Computed values

* Ba5 F21 Mo4 O9 Ta1 (P1, #1): r²SCAN energy of formation -3.26 eV/atom
* Sc$_{6}$Ni$_{16}$Si$_{7}$ G-phase: r²SCAN volume 12.6 Å³/atom